1. 4H-CSi, Mn-on-Si substitution, 4H polytype, charge -2, spin 5/2, on the hexagonal site of Si, about C3v symmetry, nucleus: Mn with 4 C at 2.06 to 2.07 Å, part of the defect and with the most spin: PBEsol on HSE06 geometries (remark: transition-metal guests' couplings missed their lab check; the orbital term is left out, and may be large) isotropic ⁵⁵Mn hyperfine coupling a -58.8 MHz, axial ⁵⁵Mn hyperfine coupling b (A∥ = a + 2b) -0.23 MHz
2. Cu segregant at the O-terminated Ir(111)/SiO₂(0001) coincidence interface (SiO₂ as α-quartz), interfacial solute density of one atom per 0.83 nm², 13:4 surface cells in coincidence at 13.9°, SiO₂ side strained by -0.4% and -0.4%: RPBE (remark: not checked against measurements; an idealized interface, with no sites tried inside the SiO2; the partner has distorted) segregation energy from a substitutional site in bulk Ir (negative if bound) (most stable site) -0.96 eV
3. Cu₂O(100) with 5.6 bridging OH per 100 Å² (model for the native oxide on copper), tricarbonyl(trimethylenemethane)ruthenium adsorbed on a full inhibitor layer of ethanol (bound by EtOH + OH* → C2H5O* + H2O; 5.6 per nm²), less one molecule per cell,, in-plane cell area 1.43 nm²: rev-vdW-DF2//r2SCAN+rVV10 (remark: not checked against measurements) molecular adsorption energy (negative if bound) -0.55 eV
4. CH₂C(O)CHC(O)CO/Cu(111) adsorption system: rev-vdW-DF2 net Bader charge on the adsorbate -1.01 e, work function change on adsorption (one adsorbate per 0.9 nm²) 0.21 eV, highest harmonic wavenumber of the adsorbate 3106 cm-1
5. polar orthorhombic (Pca21) ZrO2 with Lu on 6.25% of the cation sites and Nb on 6.25% of the cation sites, stress-free, one quasi-random Zr28Lu2Nb2O64 cell: r2SCAN+rVV10 mean Bader charge of Lu 2.22 e, mean Bader charge of Zr 2.69 e, mean Bader charge of Nb 2.88 e, mean Bader charge of O -1.34 e
6. gaseous InHF2⁺, doublet, rearranged, cation of: difluorohydridoindium: ωB97X-D3(BJ) lowest Hirshfeld spin population on one F atom 0.03, highest Hirshfeld spin population on one F atom 0.18
7. HBr-modified wurtzite ZnO(10-10) (4.5 molecules/nm² adsorbed on the clean surface), removal of one surface atom as H2O(g), 1.34 nm² slab cell: r2SCAN+rVV10 (remark: not checked against measurements; an upper bound) removal energy (at the easiest site found, with any ligands taken from the surface) 2.17 eV
8. wurtzite GaN (P6₃mc, no. 186), W interstitial, net magnetization 0 μB (q = +6), 1 μB (q = +5), metastable geometry for q = +5: r²SCAN (remark: the same atoms are lower as another defect; an unsure charge correction; one charge would lose its carrier to a band; such values missed their lab check) relaxation energy (charge +6, from the geometry of charge +5) 0.76 eV, Huang Rhys factor (charge +6, from the geometry of charge +5) 25, effective phonon energy (charge +6, along the +6/+5 configuration coordinate) 26 meV, relaxation energy (charge +5, from the geometry of charge +6) 0.64 eV, Huang Rhys factor (charge +5, from the geometry of charge +6) 22, effective phonon energy (charge +5, along the +6/+5 configuration coordinate) 24 meV
9. reaction of H₃PO₄ with ZrF₃–OZr(OH)₃ (model compound for ZrO₂) that cleaves the Zr–O linkage in aqueous solution, 3 additional explicit water molecules, 1 M etchant, pathway in which the metal first binds the incoming group: LC-ωPBE-D3(BJ)/SMD//B3LYP-D4 (remark: this method missed its lab check; includes the metal's uptake of water; the metal may hold too few waters; forms with a further bridge, which can be much lower, were left out) Gibbs energy of the third intermediate relative to the separated reactants (with the bond whole and a new group other than water on the metal, 25 °C) -141.8 kJ/mol, Gibbs energy of the fourth transition state relative to the separated reactants (Zr-O breaks, 25 °C) -80.3 kJ/mol, Gibbs energy of the product complex relative to the separated reactants (25 °C) -88.3 kJ/mol
10. clean Si0.25Ge0.75(001)-2×1, band of the Ge-H stretch of GeH3 bonded to Si (one mode per cell) at the reacting site after the step GeH4(g) → GeH3* + H* (at the two atoms of one dimer (bare Si and bare Si)), 2.5 nm² per periodic cell: GGA-PBEsol (remark: not checked against measurements; the product may have lower forms) infrared intensity (per cell, field normal to the surface) 4.9 km/mol
11. Au (Fm-3m, no. 225), free-standing 1.91 nm thick (111) film, conduction along [10-1] at 300 K, 8 atomic planes thick: r²SCAN (remark: not checked against measurements) ballistic conductance per width 22.1 G₀/nm, ballistic conductance per cross-sectional area 0.898 ×10¹⁵ S/m², ratio to the bulk's ballistic conductance per area 0.995, ratio to the bulk's conductivity (at the same constant relaxation time) 0.964
12. CH3CO adsorbed on Ir(111) precovered with 15.5 Zn per nm², 1.03 nm² cell: RPBE//rev-vdW-DF2 (remark: the same calculation in rev-vdW-DF2 missed its lab check on clean surfaces) formation energy (against CH4(g), H2O(g) and H2(g)) 3.64 eV, change in adsorption energy from the clean surface (positive if weaker) 1.42 eV
13. a-Al₂O₃ (7.2 OH/nm²), reaction C3H9OSi* + H* → C3H10OSi at a full inhibitor layer of (dimethylamino)trimethylsilane (bound by SiMe3(NMe2) + H* → SiC3H9* + C2H7N; 2.7 per nm²), in-plane cell area 1.11 nm²: transition-state theory on r2SCAN+rVV10 (remark: this method missed its lab check on layers' densities and losses; one patch of a glass that a learned potential made; the slab has a lower form) Arrhenius activation energy of the forward reaction (250 °C) 0.48 eV, log10 of the prefactor of the forward reaction in s⁻¹ (250 °C) 12.9, log10 of the rate constant of the forward reaction in s⁻¹ (250 °C) 8.3, log10 of the reverse rate constant in s⁻¹ (250 °C) 12.8, Arrhenius activation energy of desorption of the gaseous product (250 °C) 1.06 eV, log10 of the prefactor of desorption of the gaseous product in s⁻¹ (250 °C) 19.1
14. methylated a-SiO₂ (SiOCH model) with 2.8 Si-CH₃ and 1.4 OH per nm², reaction O-H* + SiH3Cl → O-SiH2Cl* + H2, in-plane cell area 1.45 nm²: r2SCAN+rVV10 (remark: not checked against measurements; one patch of a glass that a learned potential made; the slab may have a lower form) reaction energy (from the separated reactants to the adsorbed products) -1.28 eV, reaction energy (from the separated reactants to the separated products) -1.20 eV, desorption energy of the gaseous product 0.08 eV
15. monoclinic HfO₂ (P2₁/c, no. 14), Ru interstitial, most stable geometry for each charge state: r²SCAN (remark: not checked against measurements) lowest principal value of the elastic dipole (positive if it expands the crystal) (charge 0) 5.5 eV, middle principal value of the elastic dipole (positive if it expands the crystal) (charge 0) 9.5 eV, highest principal value of the elastic dipole (positive if it expands the crystal) (charge 0) 22.3 eV
16. surface-bound Al(CH₃)Cl on aluminum-terminated Al₃Ta(110): rev-vdW-DF2 shortest bond from adsorbate Al to surface Ta 2.69 Å, shortest bond from adsorbate Al to surface Al 2.87 Å, shortest bond from adsorbate Cl to surface Al 2.41 Å, Al-C bond length within the adsorbate 1.97 Å, C-H bond length within the adsorbate 1.10 Å, Al-Cl bond length within the adsorbate 2.36 Å
17. amorphous indium gallium zinc oxide with an atomic ratio of In:Ga:Zn = 4:1:1, Zn atom (bonded to 4 O at 1.92 to 2.08 Å), melt-quench model no. 3, without defects: r2SCAN with semicore states (remark: such values missed their lab check; a learned potential made the glass) quadrupole coupling C_Q of ⁶⁷Zn 24.5 MHz
18. gas-phase reaction Hf(CH3)2Cp2 + cyclo[CH2SiH2CH2SiH2] → Hf(CH2SiH2CH2SiH2(cyclo[CHCHCHCHCH]))(CH3)2Cp, second reactant: a molecular model of a carbosilane ring of two Si; surface modeled: a low-k organosilicate: ωB97X-D3(BJ) Hf-C distance (broken bond, in the product) 5.06 Å, Hf-C Mayer bond order (broken bond, in the product) 0.00, Hf-C distance (new bond in the product) 2.24 Å, Hf-C Mayer bond order (new bond in the product) 0.89, Si-C distance (new bond in the product) 1.90 Å, Si-C Mayer bond order (new bond in the product) 0.91
19. HfF₄ in the amorphous phase, reaction Hf* + 4 F* + SiI4(g) → Hf vacancy + HfF3I(g) + SiFI3(g) at a top Hf atom (originally bonded to 6 F), 1.39 nm² slab cell: rev-vdW-DF2//r2SCAN+rVV10 (remark: r2SCAN+rVV10 missed its lab check on which materials etch; one site of one small amorphous model) overall reaction energy per atom removed 2.09 eV
20. an adatom of Cl on free-standing monolayer phosphorene: r2SCAN+rVV10 with spin–orbit coupling (remark: such values missed their lab check) transition level above valence band (+1/0) -0.06 eV, transition level below conduction band (+1/0) 1.09 eV, transition level relative to the vacuum level (+1/0) -5.25 eV, transition level above valence band (0/-1) 0.86 eV, transition level below conduction band (0/-1) 0.17 eV, transition level relative to the vacuum level (0/-1) -4.34 eV
21. unsupported (001) nanosheet comprising 6 cationic layers of t-ZrO₂ (P42/nmc), top and bottom surfaces each with 2 HCl added per 26 Å², Miller indices of the 3.6 × 3.6 × 5.2 Å cell: r2SCAN+rVV10 (remark: not checked against measurements; sensitive to the arrangement of H; the k-mesh can miss a band edge) electron affinity (from the bulk band edge, mean of both faces) 4.64 eV
22. amorphous Ga-Zn oxide (Ga:Zn = 2:1), O atom (bonded to 2 Ga and 1 Zn; 3.74 Å from the defect) at interstitial H (charge -1; as a hydroxyl; nearest metals Ga at 2.5 Å, Ga at 2.5 Å, Zn at 2.6 Å, Zn at 2.7 Å and Ga at 3.1 Å): r²SCAN (remark: not checked against measurements; a learned potential made the glass; metals trap two of the electrons, and in HSE06 such forms are almost never as stable as charge +1; includes a lasting rearrangement of the glass; without the cell's charged background, about 0.2 eV higher per unit of positive charge; with the core hole its sign may differ) initial-state O 1s binding-energy shift (relative to its element's mean in the defect-free film) -0.14 eV, initial-state O 1s binding-energy shift (relative to the same atom without the defect) 0.02 eV
23. 12.5 cat% Y-doped t-ZrO₂ (P42/nmc) with charge-compensating vacancies on 3.12% of the oxygen sites and dopants filling, one after another, neighboring cation layers normal to the polar-phase b axis, fully relaxed Zr₂₈Y₄O₆₂ supercell: r2SCAN+rVV10 (remark: this method missed its lab check; the polar phase is strongly distorted) energy relative to the polar Pca21 phase -20.1 meV per formula unit
24. gas-phase reaction e + MoH → Mo⁺ + H + 2e: PBE0-D3(BJ)//ωB97X-D3(BJ) (remark: not checked against measurements) thermochemical threshold energy at 0 K 9.45 eV